evGW0@PBEsol predicts that Ir4Bi3AsS4 (R3, No. 146) has a theoretical bandgap energy of 1.35 eV.
HISS gives the (100) facet of Si7C (I-42m, No. 121) (10.3 Å film) a theoretical bandgap energy of 0.69 eV.
optB88-vdW gives the (11-20) facet of Hf2CN4 (P-3m1, No. 164) (3.5 Å film) a theoretical bandgap energy of 1.64 eV.
mTASK predicts that Tl2S2Te (Cmc2_1, No. 36) has a theoretical bandgap energy of 1.44 eV.
In experiments on bulk OsSi2 (orthorhombic, Cmce), the band gap is 1.4 eV. TM predicts that the (001) facet of OsSi2 (osmium disilicide) (Cmce, No. 64) (10.3 Å film) has a theoretical bandgap energy of 0.00 eV.
DFT (PBEsol) gives the (11-20) facet of SrCa2Mg2Ga2 (R-3m, No. 166) (12.1 Å film) a theoretical bandgap energy of 0.00 eV.
HISS gives the (11-20) surface of SrNi2Ge (R-3m) (6.1 Å film) a theoretical bandgap energy of 0.00 eV.
HISS gives NdTiGe (P4/nmm, No. 129) a theoretical bandgap energy of 0.00 eV.
HSE06 hybrid DFT gives the (010) facet of Ag2Al (P2_1/m, No. 11) (10.4 Å film) a theoretical bandgap energy of 0.00 eV.
r2SCAN meta-GGA gives the (100) facet of ThZn4 (I4/mmm, No. 139) (4.2 Å film) a theoretical bandgap energy of 0.00 eV.
HSE06 hybrid DFT predicts that the (100) facet of TiAlN (I-4m2, No. 119) (4.2 Å film) has a theoretical bandgap energy of 0.00 eV.
HSE06 hybrid DFT gives the (010) surface of KCl2 (C2/m) (10.8 Å film) a theoretical bandgap energy of 3.44 eV.
r²SCAN+rVV10 gives the (110) facet of Hf4O (Fdd2, No. 43) (14.9 Å film) a theoretical bandgap energy of 0.00 eV.
In experiments on NiB (Cmcm), the band gap is 0 eV (metallic, no gap). HSEsol gives NiB (nickel monoboride) (I4_1/amd, No. 141) a theoretical bandgap energy of 0.00 eV.
HSE06 hybrid DFT predicts that Ti4VIr3 (I4/mmm) has a theoretical bandgap energy of 0.00 eV.
GW (G0W0@r²SCAN) predicts that the (110) facet of Rb2Te5 (C2/m, No. 12) (6.7 Å film) has a theoretical bandgap energy of 2.56 eV.
HISS predicts that the (110) facet of ordered PdGe0.5Si0.5 (P4mm, No. 99) (9.6 Å film) has a theoretical bandgap energy of 0.00 eV.
HSE12s predicts that the (11-20) facet of Fe2PtNi (R-3m, No. 166) (5.2 Å film) has a theoretical bandgap energy of 0.00 eV.
HSE06 hybrid DFT gives the (11-20) facet of CaCu2Al (R3m, No. 160) (4.2 Å film) a theoretical bandgap energy of 0.00 eV.
Experiment gives bulk RhAsS (phase not stated) a band gap of 1.2 eV. HSE06 hybrid DFT gives the (010) facet of RhAsS (Pmn2_1, No. 31) (9.4 Å film) a theoretical bandgap energy of 0.00 eV.
Experiment gives bulk In0.5Ga0.5As (alloy, F-43m) a band gap of 0.75 eV. r2SCAN meta-GGA predicts that the (100) facet of ordered In0.5Ga0.5As (P-4m2, No. 115) (14.5 Å film) has a theoretical bandgap energy of 0.87 eV.
r2SCAN meta-GGA predicts that Ir3PtGa4 (P4/mmm, No. 123) has a theoretical bandgap energy of 0.00 eV.
DFT (PBEsol) gives the (10-11) facet of Nb6Ni7 (R-3m, No. 166) (12.4 Å film) a theoretical bandgap energy of 0.00 eV.
MS-PBEl predicts that the (100) facet of Hf2Co2In (P4/mbm, No. 127) (10.6 Å film) has a theoretical bandgap energy of 0.00 eV.
HSE06 hybrid DFT gives CoPtNiAl (R3m, No. 160) a theoretical bandgap energy of 0.00 eV.
HSE06 hybrid DFT predicts that the (001) facet of LuSn2 (Cmcm, No. 63) (6.4 Å film) has a theoretical bandgap energy of 0.00 eV.
PBEsol+D3(BJ) predicts that the (010) facet of ordered BaSn0.5Ge0.5 (Amm2, No. 38) (10.3 Å film) has a theoretical bandgap energy of 0.00 eV.
HSE06 hybrid DFT predicts that the (010) surface of InGaS2Se (Cm) (7.6 Å film) has a theoretical bandgap energy of 2.97 eV.
DFT (PBEsol) gives the (110) facet of TaOsSb (F-43m, No. 216) (10.9 Å film) a theoretical bandgap energy of 0.00 eV.
r2SCAN meta-GGA predicts that the (110) facet of MoReS2Te2 (Imm2, No. 44) (15.0 Å film) has a theoretical bandgap energy of 0.00 eV.
Experiment gives bulk LiI (Fm-3m) a band gap of 5.9 eV. evGW0@r²SCAN predicts that the (110) facet of NaCl-type lithium iodide (4.2 Å film) (remark: doubtful) has a theoretical bandgap energy of 7.19 eV.
HISS+SOC predicts that the (10-11) surface of RaCa2Sb2 (P-3m1) (11.9 Å film) has a theoretical bandgap energy of 1.97 eV.